DFT results

WNbCN (space group Pm) by DFT (LDA) -> calculated VBM–CBM gap 0.00 eV
CdI2, isolated sheet by DFT-PBE -> calculated VBM–CBM gap 2.55 eV
HfSiO4 (space group F-43m) by GW (G₀W₀@LDA) -> calculated VBM–CBM gap 7.34 eV; vs measured: HfSiO4 (amorphous): band gap 6.0 eV
InBN2 (space group R3) by vdW-DF-cx -> calculated VBM–CBM gap 0.00 eV
Sc4Te2Se (space group R-3m) by DFT-r2SCAN -> calculated VBM–CBM gap 0.00 eV
BiTeI, sheet by PBEsol+D3 -> calculated VBM–CBM gap 1.53 eV
GaSc3O6 (space group R3), +2% biaxial strain in the (0001) plane by DFT (LDA) -> calculated VBM–CBM gap 3.92 eV
ordered Sn0.5Si1.5Ge3Pb (space group P31m), -0.8% biaxial strain in the (0001) plane by HSE03 -> calculated VBM–CBM gap 0.00 eV
orthorhombic SiSe2 (space group Ibam) by GW (G₀W₀@PBE) -> calculated VBM–CBM gap 3.16 eV; vs measured: SiSe2 (phase not stated): band gap 2.4 eV
hexagonal BN, at 3 GPa by PBE0 -> calculated VBM–CBM gap 5.16 eV; vs measured: BN (hexagonal, P63/mmc) at ambient pressure: band gap 6.0 eV (direct)
Cu2InAlO4 (space group P-3m1), +1.6% biaxial strain in the (0001) plane by HSE03 -> calculated VBM–CBM gap 1.81 eV
baddeleyite (ZrO2) by HSE06@PBE -> calculated VBM–CBM gap 5.58 eV; vs measured: band gap 5.83 eV (monoclinic, direct)
Rb2PdTe2 (space group Immm), -1.5% biaxial strain in the (001) plane by HSE06@PBE -> calculated VBM–CBM gap 0.91 eV
ZrW3Si4 (space group Pmm2), +1.5% shear strain between [001] and [010] by rSCAN -> calculated VBM–CBM gap 0.00 eV
C (space group Fd-3m), -0.75% biaxial strain in the (111) plane by DFT-PBEsol -> calculated VBM–CBM gap 4.05 eV; vs measured: unstrained C (diamond, Fd-3m): band gap 5.48 eV (0 K)
Sr2AlNbO6 (space group P4/mmm) by LAK -> calculated VBM–CBM gap 0.95 eV